H-covered Si(001)-2×1, strained by +1.5% in its plane, reaction Si3H8(g) + H* → SiH3* + Si2H6(g) (exchange with a surface group; the molecule's Si atom gives one of its own H atoms to the leaving group, and takes the surface's) at a surface Si atom, 2.44 nm² cell
functional: r2SCAN+rVV10
remark: the saddle covers only part of the step
change in activation energy on including ZPE, with the adsorbed state as the initial state: -0.08 eV
ZPE correction to the transition state energy, referenced to the separated reactants: -0.05 eV